Crystal, Space group, Theory, Shear modulus of elasticity [GPa], Modulus of elasticity [GPa], Poisson ratio, ρ [g/cc], Bulk modulus B [GPa], Universal anisotropy index A^U
Ta5W4, I4/mmm, DFT-r2SCAN, 73.1, 200, 0.36, 17.8, 245, 0.15
ZrPdPt4, Cmcm, DFT-r2SCAN, 86.8, 232, 0.33, 17, 232, 0.55
Y3MnInS7, P63, DFT-r2SCAN, 33.3, 83.4, 0.25, 4.22, 55.9, 0.01
LaMgNi8B2, P6/mmm, DFT-r2SCAN, 73.5, 191, 0.30, 7.50, 161, 0.17
Sc2NS, R-3m, DFT-r2SCAN, 105, 255, 0.21, 3.94, 147, 0.08
YRuP, P-62m, DFT-r2SCAN, 85.2, 216, 0.27, 7.20, 154, 0.07
Zr5Ru, C2/m, DFT-r2SCAN, 48.9, 127, 0.29, 7.27, 102, 0.33
ZrFeP, Pnma, DFT-r2SCAN, 102, 252, 0.23, 6.77, 156, 0.31